Calculations on cyclo[CCCHCHCH](ads) on NiSi(111), Ni/Si-terminated with rev-vdW-DF2 yield a shortest adsorbate-to-substrate C–Si bond distance of 1.86 Å, a length of the longest C-C bond within the adsorbed species of 1.52 Å and a carbon–hydrogen bond length in the adsorbate of 1.09 Å. Calculations on the ring species cyclo[CCCH$_2$CCHCHCHCH] adsorbed on Si-terminated PtSi(011), axes ordered b < a < c with rev-vdW-DF2 yield a shortest adsorbate-to-substrate C–Si bond distance of 1.91 Å, a shortest adsorbate-to-substrate C–Pt bond distance of 2.28 Å and a length of the longest C-C bond within the adsorbed species of 1.53 Å. Calculations on adsorbed CO on tetragonal MoSi$_2$(112) (Si termination, Si precoverage 15.7 nm⁻²) (1.65 nm² cell) with rev-vdW-DF2 (remark: the surface itself rearranges; the layer rearranges into a lower form than its reference; the search may have missed a lower arrangement of the layer; the layer is metastable) yield a shortest adsorbate-to-substrate C–Si bond distance of 1.86 Å and a carbon–oxygen bond length in the adsorbate of 1.15 Å. Calculations on CNH2 adsorbed on Si-terminated C54-TiSi2(111) with rev-vdW-DF2 yield a shortest adsorbate-to-substrate C–Si bond distance of 1.87 Å, a shortest adsorbate-to-substrate C–Ti bond distance of 2.16 Å, a shortest adsorbate-to-substrate N–Si bond distance of 2.06 Å, a carbon–nitrogen bond length in the adsorbate of 1.47 Å and a max. N-H bond length (adsorbate) of 1.03 Å. Calculations on surface-bound CH$_2$ on (210)-oriented HfSi (silicon termination, axial lengths b < c < a) with rev-vdW-DF2 yield a shortest adsorbate-to-substrate C–Si bond distance of 1.91 Å, a shortest adsorbate-to-substrate C–Hf bond distance of 2.33 Å and a max. C-H bond length (adsorbate) of 1.12 Å. Calculations on CF$_3$ on (2×1) Si$_{0.5}$Ge$_{0.5}$(100) with the dimer dangling bonds saturated by hydrogen, one H per dimer atom (coverage 0.82 per nm², intact) with r²SCAN+rVV10 (remark: one random arrangement of the alloy; at best metastable, as a reacted form is lower in r2SCAN+rVV10; a bond of the surface opens) yield a shortest C(adsorbate)-Si(surface) bond length of 1.95 Å and a largest adsorption-induced change in C-F bond length of 0.041 Å. Calculations on adsorbed CH$_3$CH$_2$CH$_2$ on the Si-terminated (011) facet of IrSi (axes chosen so that b < a < c) with rev-vdW-DF2 yield a shortest adsorbate-to-substrate C–Si bond distance of 1.90 Å and a length of the longest C-C bond within the adsorbed species of 1.53 Å. Calculations on CH3CHCHC adsorbed on Si-terminated CoSi2(111) with rev-vdW-DF2 yield a shortest adsorbate-to-substrate C–Si bond distance of 1.82 Å, a shortest adsorbate-to-substrate C–Co bond distance of 1.95 Å, a length of the longest C-C bond within the adsorbed species of 1.52 Å and a max. C-H bond length (adsorbate) of 1.11 Å. Calculations on CH adsorbed on Si-terminated Mo3Si(110) with rev-vdW-DF2 yield a shortest adsorbate-to-substrate C–Si bond distance of 1.91 Å, a shortest adsorbate-to-substrate C–Mo bond distance of 2.11 Å and a carbon–hydrogen bond length in the adsorbate of 1.10 Å. Calculations on CH$_3$CH$_2$CH$_2$CH/ScSi(010) (Sc/Si-terminated, axis convention c < a < b) with rev-vdW-DF2 (remark: the program warned about an electronic state) yield a shortest adsorbate-to-substrate C–Si bond distance of 1.95 Å, a shortest adsorbate-to-substrate C–Sc bond distance of 2.44 Å, a shortest adsorbate-to-substrate H–Sc bond distance of 2.28 Å and a length of the longest C-C bond within the adsorbed species of 1.54 Å. With rev-vdW-DF2, we obtain for CHNH2 adsorbed on Ni-terminated δ-Ni2Si(100) (axes b < a < c) a shortest adsorbate-to-substrate C–Si bond distance of 1.87 Å, a shortest adsorbate-to-substrate C–Ni bond distance of 1.98 Å, a shortest adsorbate-to-substrate N–Ni bond distance of 2.03 Å, a carbon–hydrogen bond length in the adsorbate of 1.09 Å, a carbon–nitrogen bond length in the adsorbate of 1.40 Å and a max. N-H bond length (adsorbate) of 1.03 Å. With rev-vdW-DF2, we obtain for ring-C6 adsorbed on Ru/Si-terminated CsCl-type RuSi(110) (ring-C6: a ring of bare carbon atoms) (remark: the surface itself rearranges) a shortest adsorbate-to-substrate C–Si bond distance of 1.88 Å, a shortest adsorbate-to-substrate C–Ru bond distance of 2.09 Å and a length of the longest C-C bond within the adsorbed species of 1.47 Å. With rev-vdW-DF2, we obtain for SiCl3CH2CHCH2 adsorbed on Si-terminated NiSi2(111) a shortest adsorbate-to-substrate C–Si bond distance of 1.95 Å, a length of the longest C-C bond within the adsorbed species of 1.58 Å, a carbon–silicon bond length in the adsorbate of 1.88 Å and a silicon–chlorine bond length in the adsorbate of 2.06 Å. With rev-vdW-DF2, we obtain for surface-bound CH$_2$NH$_2$ on silicon-terminated tetragonal WSi$_2$(112) a shortest adsorbate-to-substrate C–Si bond distance of 1.96 Å, a shortest adsorbate-to-substrate N–Si bond distance of 2.11 Å, a carbon–hydrogen bond length in the adsorbate of 1.10 Å, a carbon–nitrogen bond length in the adsorbate of 1.49 Å and a nitrogen–hydrogen bond length in the adsorbate of 1.03 Å. With rev-vdW-DF2, we obtain for CHNH$_2$ on Co/Si-terminated CoSi(100) a shortest adsorbate-to-substrate C–Si bond distance of 1.88 Å, a shortest adsorbate-to-substrate C–Co bond distance of 1.99 Å, a shortest adsorbate-to-substrate N–Co bond distance of 2.02 Å, a carbon–hydrogen bond length in the adsorbate of 1.09 Å, a carbon–nitrogen bond length in the adsorbate of 1.41 Å and a max. N-H bond length (adsorbate) of 1.03 Å. With rev-vdW-DF2, we obtain for Ti(CH3NCH2)(N(CH3)2)2Cp adsorbed on Si-terminated TiSi(210) (axes b < c < a) (remark: some starts fell apart, so it may be short-lived) a shortest adsorbate-to-substrate C–Si bond distance of 2.09 Å, a shortest adsorbate-to-substrate C–Ti bond distance of 2.53 Å, a shortest adsorbate-to-substrate N–Ti bond distance of 2.21 Å, a max. Ti-N bond length (adsorbate) of 2.19 Å, a max. C-N bond length (adsorbate) of 1.48 Å and a max. Ti-C bond length (adsorbate) of 2.43 Å.